DFT results

| formula | functional | result |
|---|---|---|
| P-31m CdAs2O6(10-11)/R-3m YOF(0001) heterojunction | r2SCAN+rVV10 with HSE06 band edges | hole barrier from CdAs2O6 into YOF -1.32 eV; electron barrier from YOF into CdAs2O6 -3.75 eV |
| Pnma ScAlO3(100)/P213 RuSi(100) heterojunction | r2SCAN+rVV10 with HSE06 band edges | hole barrier from ScAlO3 into RuSi -3.63 eV; electron barrier from RuSi into ScAlO3 2.21 eV |